DFT results

compound	space group	case	functional	remark	result	measured
Pt7Cu	No. 225	Na_{Cu}, site fraction 1/4	vdW-DF3-opt2	-	density of states within about 0.4 eV of the Fermi level 1.155 states/eV per atom	-
HfVMnSi2	C2/m	-	hybrid DFT (HSE06)	-	net moment 0.74 μB per atom	-
AgSn4Se5	No. 87	(110) surface plane, 13.0 Å thick	DFT (r2SCAN)	-	surface energy 0.26 J/m²	-
CaMgAl	No. 189	In_{Al} (next to 6 Ca and 3 Mg), site fraction 1/9	PET-OMat-S (machine-learned potential)	-	substitution energy -0.58 eV	-
NaY2AgSe4	No. 10	V_{Ag}[0], 32 atoms/cell	hybrid DFT (HSE06)	-	theoretical widest gap near the Fermi level 2.554 eV; theoretical gap between filled and empty levels 0.000 eV	-
MnCuGa	No. 187	-	BEEF-vdW	doubtful: it includes the strain energy of another functional's geometry	energy of formation -0.03 eV per atom	-
cesium hexachlorocerate(IV) (Cs2CeCl6)	No. 164	(0001) surface plane, 18.0 Å thick	DFT (LDA)	doubtful: it includes the strain energy of another functional's geometry	surface energy 0.10 J/m²	-
Ca2GeS4	No. 70	-	AM05	-	theoretical band gap 2.08 eV	-
ordered ZrPtS3Te0.5Se0.5	No. 8	-	HSE06+D3(BJ)	doubtful: it includes the strain energy of another functional's geometry	energy of formation -1.12 eV per atom	-
Cs2IrPdO6	No. 164	V_{O}[0], 30-atom supercell, elemental reference states	DFT (PBEsol)	not the ground state; doubtful	defect formation energy 1.52 eV	-
BaAg2Al2	No. 139	(100) surface plane, 8.9 Å thick	DFT (r2SCAN)	-	surface energy 0.82 J/m²	-
PtSeTe	No. 11	Pt_{Te}[0], 24 atoms/cell	DFT (PBEsol)	-	mean outward shift of the defect site's first shell of neighbours -0.096 Å; largest shift of a host atom 0.540 Å	-
IrPt2Ni3Al6	No. 99	V_{Pt}[0] (next to 8 Al, 1 Ni and 5 Pt), 48 atoms/cell	DFT (PBEsol)	doubtful: a reported test of magnetic order or of stability may not show what is said of it	density of states within about 0.4 eV of the Fermi level 0.374 states/eV per atom	-
In3Ga4P2As5	No. 8	-	DFT (PBEsol)	doubtful: the gap is so narrow that the bands may be inverted	mean electron mass 0.02 electron masses	-
Bi2SeTe2	C2/m	-	HSE06+D3	-	theoretical band gap 0.66 eV	Bi2SeTe2 (R-3m): band gap 0.3 eV
ordered In0.25Ga0.25Al0.5P	No. 82	V_{P}[0], 32 atoms/cell	r2SCAN+D3(BJ)	doubtful	net spin moment of the cell 0.333 μB; largest spin moment on one atom 0.049 μB	-